DFT results

| Crystal | Space group | experiment | Method | Formation energy from the elements [eV per atom] |
|---|---|---|---|---|
| beta-ZrMo₂O₈ | - | - | DFT (r2SCAN) | -2.54 |
| Sc₅P₂S₄ | C2/m, #12 | - | DFT (r2SCAN) | -1.97 |
| NaNi₂IO₆ | R3, #146 | - | r²SCAN+U | -1.05 |
| Ag2CuAsSe4 | I-4 | - | hybrid DFT (HSE06) | -0.18 |
| Zr₅CrSb₂ | I4/mcm, #140 | - | DFT (r2SCAN) | -0.53 |
| Ti3ON | Imm2 | - | DFT (r2SCAN) | -1.94 |
| Fe₅Sn | P3̄m1, #164 | - | DFT (PBEsol) | 0.07 |
| Pb₄SnTeS₄ | R3m, #160 | - | r²SCANh | -0.56 |
| Cs₂HgTe₂ | I4/mmm, #139 | - | r²SCAN+rVV10 | -0.88 |
| wurtzite InP | - | InP (F-43m): formation enthalpy -88.7 kJ/mol (298 K) | hybrid DFT (HSE06) | -0.33 |
| Cu3HfTe4 | P21/m | - | rev-vdW-DF2 | -0.26 |
| Cu3Au-type Mn₃Ge | - | - | DFT (r2SCAN) | -0.13 |
| Bi₁₀Se₃ | R3̄m, #166 | - | r²SCAN+D4 | -0.16 |
| FeCrTeO6 | P42nm | - | r²SCAN+U | -1.71 |
| Cu₂CdGeSeS₃ | Cm, #8 | - | DFT (r2SCAN) | -0.49 |
| HfNb2P | Cmcm | - | DFT (r2SCAN) | -0.85 |
| ordered Sn₀.₇₅Ge₀.₂₅O₂ | Immm, #71 | - | r²SCAN+rVV10 | -1.91 |
| La₃SiN | Pnma, #62 | - | DFT (PBEsol) | -0.89 |
| palmierite-type Sr₃V₂O₈ | - | - | r²SCANh | -3.13 |
| Al₄SiC₄ | Pnma, #62 | - | DFT (r2SCAN) | -0.20 |
| hexagonal FeGe | P6/mmm, #191 | - | r²SCAN+rVV10 | -0.01 |
| CaIn2 | P63/mmc | - | DFT (r2SCAN) | -0.59 |
| L12 PaIr₃ | - | - | DFT (r2SCAN) | -0.89 |
| MgMn₂SnO₆ | R3, #146 | - | DFT (r2SCAN) | -2.15 |
| Sn3S4 | C2/m | - | r²SCAN+rVV10 | -0.43 |
| Sc₂AsS | I4₁/amd, #141 | - | DFT (r2SCAN) | -1.88 |
| ordered Ga₀.₇₅Al₀.₂₅N | Pm, #6 | - | r²SCAN+rVV10 | -0.95 |
| Hf₂Ti₃N₄ | P3̄m1, #164 | - | DFT (r2SCAN) | -1.73 |
| Co₃Te₈ | R3̄, #148 | - | DFT (r2SCAN) | -0.10 |
| ScTi₂N₂ | Immm, #71 | - | DFT (r2SCAN) | -1.70 |
| CsK₂Sc(PO₄)₂ | P3̄m1, #164 | - | DFT (r2SCAN) | -2.79 |
| Na₄TiO₄ | P1̄, #2 | - | hybrid DFT (HSE06) | -2.18 |